First-principles data

Within ωB97M-V//r²SCAN+rVV10, the reaction Mo(CO)6 → Mo(CO)5* + CO at a full inhibitor layer of trimethoxy(phenyl)silane (bound by SiPh(OMe)3 + H* → SiC8H11O2* + CH4O; 2.1 per nm²), less one molecule per cell, on amorphous SiO2 with 4.1 OH/nm² (supercell area of 1.45 nm²) (remark: not checked against measurements; one patch of a glass that a learned potential made; the reference layer relaxed to a lower form; the slab has a lower form) is found to have a transition-state energy (relative to the separated reactants) of 0.49 eV, an activation barrier (from the adsorbed state) of 1.25 eV, a shift of the transition-state energy by the inhibitor (inhibited less uninhibited surface, each at its best site) of 0.27 eV, a reaction energy (from the separated reactants to the adsorbed products) of -0.01 eV and a reaction energy (from the separated reactants to the separated products) of 0.12 eV.
The reaction O-H* + HfCl4 → O-HfCl3* + HCl at a full inhibitor layer of (dimethylamino)trimethylsilane (bound by SiMe3(NMe2) + H* → SiC3H9* + C2H7N; 2.5 per nm²), less one molecule per cell, on amorphous HfO2 with 6.7 OH/nm² (supercell area of 1.19 nm²) was studied in ωB97M-V//r²SCAN+rVV10 (remark: not checked against measurements; from a constrained structure, not a true saddle; one patch of a glass that a learned potential made; the products lie above the transition state), where its transition-state energy (relative to the separated reactants) equals -0.92 eV and its shift of the transition-state energy by the inhibitor (inhibited less uninhibited surface, each at its best site) equals 0.68 eV.
The reaction [C4H10O3P]* + Mo(cht)(CO)3 → [C4H10O3P]Mo(cht)(CO)2* + CO (Mo(cht)(CO)3 = tricarbonyl(cycloheptatriene)molybdenum) at a full inhibitor layer of butylphosphonic acid (bound by BuPO3H2 + OH* → PC4H10O3* + H2O; 5.4 per nm²) on amorphous Al2O3 with 7.2 OH/nm² (supercell area of 1.11 nm²) was studied in HSE06-D3(BJ)//r²SCAN+rVV10 (remark: not checked against measurements; a higher saddle may lie on the way; from a constrained structure, not a true saddle; one patch of a glass that a learned potential made; the reference layer relaxed to a lower form; the slab has a lower form), where its transition-state energy (relative to the separated reactants) equals 2.26 eV and its activation barrier (from the adsorbed state) equals 2.98 eV.
The reaction Ru(tmm)(CO)3 → C7H5O3Ru* + H* (by C-H scission; Ru(tmm)(CO)3 = tricarbonyl(trimethylenemethane)ruthenium) at a full inhibitor layer of 1-hexyne (bound by BuCCH → C6H9* + ½ H2; 6.3 per nm²), less one molecule per cell, on clean Ru(0001) (supercell area of 1.57 nm²) was studied in rev-vdW-DF2//r²SCAN+rVV10 (remark: not checked against measurements), where its transition-state energy (relative to the separated reactants) equals 2.50 eV, its activation barrier (from the adsorbed state) equals 2.86 eV, its shift of the transition-state energy by the inhibitor (inhibited less uninhibited surface, each at its best site) equals 5.54 eV and its reaction energy (from the separated reactants to the adsorbed products) equals 2.28 eV.
The reaction Si(nPr)(OMe)3 → Si(nPr)(OMe)2* + OMe* (Si(nPr)(OMe)3 = trimethoxy(propyl)silane) on clean W(110) (supercell area of 1.13 nm²) was studied in RPBE//r²SCAN+rVV10 (remark: r2SCAN+rVV10 missed its lab check on barriers), where its transition-state energy (relative to the separated reactants) equals 0.23 eV.
Within RPBE//r²SCAN+rVV10, the reaction GaCl3 → GaCl2* + Cl* on clean TiN (100) facet (supercell area of 1.16 nm²) (remark: r2SCAN+rVV10 missed its lab check on barriers; a higher saddle may lie on the way; other bonds change too; the saddle may be that of another motion) is found to have a transition-state energy (relative to the separated reactants) of -1.40 eV.
The reaction N-H* + HfCp(NMe2)3 → N-Hf(C5H5)(NMe2)2* + HNMe2 (HfCp(NMe2)3 = (cyclopentadienyl)tris(dimethylamido)hafnium) at a full inhibitor layer of butylamine (bound by BuNH2 → C4H11N*; 1.7 per nm²) on a-Si3N4 with 4.3 NH2/nm² and 4.3 NH/nm² (supercell area of 1.16 nm²) was studied in ωB97M-V//r²SCAN+rVV10 (remark: not checked against measurements; an unconfirmed saddle; its edge-sharing tetrahedra may be unusually reactive; one patch of a glass that a learned potential made; the slab has a lower form), where its transition-state energy (relative to the separated reactants) equals -0.07 eV, its activation barrier (from the adsorbed state) equals 1.18 eV and its shift of the transition-state energy by the inhibitor (inhibited less uninhibited surface, each at its best site) equals 0.47 eV.
Within optB88-vdW//r²SCAN+rVV10, the reaction Si(OH)(OtBu)3 → Si(OtBu)3* + OH* (Si(OH)(OtBu)3 = tris(tert-butoxy)(hydroxy)silane) on clean Mo(110) (supercell area of 1.12 nm²) (remark: r2SCAN+rVV10 missed its lab check on barriers; crowded by its periodic images) is found to have a transition-state energy (relative to the separated reactants) of -1.72 eV.
The reaction [C4H9S]* + Zr(NMe2)4 → NMe2* + [C4H9S]Zr(NMe2)3* (Zr(NMe2)4 = tetrakis(dimethylamido)zirconium) at a full inhibitor layer of butanethiol (bound by BuSH → C4H9S* + ½ H2; 6.1 per nm²) on clean Cu(111) (supercell area of 1.48 nm²) was studied in optB88-vdW//r²SCAN+rVV10 (remark: not checked against measurements; a higher saddle may lie on the way; a surface atom is drawn up, over an unknown barrier; an inhibitor lifts off the surface, over an unknown barrier; from a constrained structure, not a true saddle), where its transition-state energy (relative to the separated reactants) equals 1.74 eV and its activation barrier (from the adsorbed state) equals 2.42 eV.